| compound | space group | system | method | remark | WF [eV] |
|---|---|---|---|---|---|
| TiMo2S5Se | Cm | sheet, 2 layers | rVV10 | doubtful | 5.99 |
| SrAu5Zn | - | (100) thin film, about 11 Å thick, with Pt for the outermost Au | DFT (r2SCAN) | - | 4.75 |
| TaSnSSe3 | Pm | 2D form, 2 layers | r2SCAN+rVV10 | doubtful | 5.30 |
| Sr2AlO4 | I4/mmm | (001) surface, 12.4 Å film | DFT (PBEsol) | - | 4.24 |
| Ti3Pt2PdZn2Al | Amm2 | (010) surface, 12.8 Å film | hybrid DFT (HSE06) | - | 4.51 |
| RhPtCu4 | P4/mmm | (110) surface, 7.7 Å film | DFT (r2SCAN) | - | 4.96 |
| Au2Sb | P6_3/mmc | (11-20) surface, 10.4 Å film | HSE12s | - | 4.75 |
| Ti6Ru5Ir | Immm | (001) surface, 19.4 Å film | DFT (r2SCAN) | - | 4.51 |